Simulation summary

Formula & Symmetry & System & Method & Remark & Result \\
\hline
cubic ruthenium monoaluminide & Pm-3m & solute Y atoms, element-rich limits at μ$_i$ = μ$_i$(pure element) or where a vacancy formation energy reaches zero, other compounds neglected & PBEsol on r²SCAN geometries & the same calculation in r2SCAN missed its lab check; this route is in doubt & equilibrium activation energy for diffusion by the Ru vacancy mechanism, relative to its most stable site (Ru-rich limit) 4.75 eV; activation energy for Al-vacancy-mediated diffusion at equilibrium under Ru-rich conditions, referenced to the most stable site 5.55 eV; activation energy for Ru-vacancy-mediated diffusion at equilibrium under Al-rich conditions, referenced to the most stable site 2.53 eV; equilibrium activation energy for diffusion by the Al vacancy mechanism, relative to its most stable site (Al-rich limit) 8.34 eV \\
substitutional Zr on the B site (Zr_B) in freestanding monolayer h-BN & - & - & dielectric-dependent range-separated hybrid r²SCAN & the conduction band edge is a weakly bound state; such values missed their lab check & donor level (0/+) below E$_c$ 4.53 eV \\
non-crystalline Ga-Zn oxide of metal composition Ga:Zn = 1:1 & - & Ga atom (with a share of the trapped electrons; neighbours O at 1.84, 1.89 and 1.94 Å; nearest metal Ga at 2.47 Å; 4.33 Å from the defect) at interstitial H (charge -1; as a hydroxyl; nearest metals Zn at 2.4 Å, Zn at 2.5 Å, Ga at 2.6 Å, Zn at 2.7 Å and Ga at 2.9 Å) & r2SCAN & such values missed their lab check; a learned potential made the glass; metals trap two of the electrons & ⁷¹Ga quadrupolar coupling constant C_Q 24.5 MHz; η$_Q$ 0.58 \\
MeOH adsorbed on fluorinated rutile GeO2(110), with 5.6 terminal F and 5.6 bridging F per nm² & - & undissociated, 0.93 molecules/nm² & r²SCAN+rVV10 & not checked against measurements; the gap nearly closes, so it's sensitive to the cell and method; depends on the slab's thickness & electronic adsorption energy ΔE$_{ads}$, exothermic negative -0.45 eV \\